Simulation summary

- gaseous MgF(OH), name: fluoro(hydroxo)magnesium: PBE0-D3(BJ)//ωB97X-D3(BJ) (remark: not checked against measurements) vertical ionization energy 11.13 eV, adiabatic ionization energy 10.73 eV, vertical electron affinity 0.25 eV, adiabatic electron affinity 0.62 eV, anion vertical detachment energy 1.20 eV
- gaseous Al(SiMe3)Cl, name: chloro(trimethylsilyl)aluminium: B2GP-PLYP-D3(BJ)//ωB97X-D3(BJ) (remark: not checked against measurements) vertical ionization energy 6.93 eV, adiabatic ionization energy (the cation is rearranged) 5.92 eV, vertical electron affinity 0.99 eV, adiabatic electron affinity 1.46 eV, anion vertical detachment energy 1.80 eV
- gaseous La(OH), name: hydroxolanthanum: CCSD(T)//ωB97X-D3(BJ) (remark: not checked against measurements; not a one-electron transition, so may not be a spectrum's first strong band) vertical ionization energy 5.54 eV
- gaseous LaCl3(PH3), name: trichloro(phosphine)lanthanum: CCSD(T)//ωB97X-D3(BJ) (remark: not checked against measurements) vertical ionization energy 10.88 eV, adiabatic ionization energy 9.39 eV, vertical electron affinity 0.52 eV, adiabatic electron affinity 1.07 eV, anion vertical detachment energy 1.40 eV
- gaseous SiH2(OSiMe3), name: dihydrido(trimethylsiloxo)silicon: CCSD(T)//ωB97X-D3(BJ) (remark: not checked against measurements) vertical ionization energy 7.86 eV, adiabatic ionization energy 6.67 eV, vertical electron affinity 0.59 eV, adiabatic electron affinity 1.34 eV, anion vertical detachment energy 2.11 eV
- gaseous SiMe3(dmp), name: (3-dimethylaminopropyl)trimethylsilane: B2GP-PLYP-D3(BJ)//ωB97X-D3(BJ) (remark: not checked against measurements) vertical ionization energy 8.17 eV, adiabatic ionization energy (the cation is rearranged) 7.17 eV
- gaseous Ni(PF3)2, name: bis(trifluorophosphine)nickel: B2GP-PLYP-D3(BJ)//ωB97X-D3(BJ) (remark: not checked against measurements; the double hybrid and the other functionals disagree) vertical ionization energy 9.52 eV, adiabatic ionization energy 8.65 eV
- gaseous ZrCp2Cl2, name: dichlorobis(cyclopentadienyl)zirconium: r2SCAN-D4//ωB97X-D3(BJ) (remark: not checked against measurements) vertical ionization energy 8.24 eV, adiabatic ionization energy 8.03 eV, vertical electron affinity 0.47 eV, adiabatic electron affinity 0.95 eV, anion vertical detachment energy 1.15 eV
- gaseous SrH, name: strontium monohydride: r2SCAN-D4//ωB97X-D3(BJ) (remark: not checked against measurements) vertical ionization energy 5.28 eV, adiabatic ionization energy 5.24 eV, vertical electron affinity 0.73 eV, adiabatic electron affinity 0.75 eV, anion vertical detachment energy 0.78 eV
- gaseous Ni(CO)3(NH3), name: amminetricarbonylnickel: r2SCAN-D4//ωB97X-D3(BJ) (remark: not checked against measurements; the double hybrid and the other functionals disagree) vertical ionization energy 8.00 eV, adiabatic ionization energy 7.72 eV
- gaseous Sb(NH2), name: amidoantimony: r2SCAN-D4//ωB97X-D3(BJ) (remark: not checked against measurements; a ground state's spin is unsure) vertical ionization energy 7.60 eV, adiabatic ionization energy 7.40 eV, vertical electron affinity 0.83 eV, adiabatic electron affinity 0.91 eV
- gaseous TiCl(NMe2)2, name: chlorobis(dimethylamido)titanium: B2GP-PLYP-D3(BJ)//ωB97X-D3(BJ) (remark: not checked against measurements) vertical ionization energy 6.31 eV, adiabatic ionization energy 6.21 eV
- gaseous AlCl3(NHMe2), name: trichloro(dimethylamine)aluminium: r2SCAN-D4//ωB97X-D3(BJ) (remark: not checked against measurements) vertical ionization energy 10.06 eV, adiabatic ionization energy (the cation is in loosely held pieces) 9.38 eV
- gaseous SnCl3(OEt), name: trichloro(ethoxo)tin: ωB97M-V//ωB97X-D3(BJ) (remark: not checked against measurements) vertical ionization energy 10.64 eV, vertical electron affinity 0.80 eV, adiabatic electron affinity 2.21 eV, anion vertical detachment energy 3.52 eV
- gaseous GaCl(OH)2, name: chlorodihydroxogallium: r2SCAN-D4//ωB97X-D3(BJ) (remark: not checked against measurements) vertical ionization energy 11.05 eV, adiabatic ionization energy 10.90 eV, adiabatic electron affinity 1.16 eV, anion vertical detachment energy 2.54 eV
- gaseous Zn(O2CH), name: (formato)zinc: PBE0-D3(BJ)//ωB97X-D3(BJ) (remark: not checked against measurements) vertical ionization energy 8.51 eV, adiabatic ionization energy 8.33 eV, vertical electron affinity 1.39 eV, adiabatic electron affinity (the anion is rearranged) 1.90 eV, anion vertical detachment energy (the anion is rearranged) 2.53 eV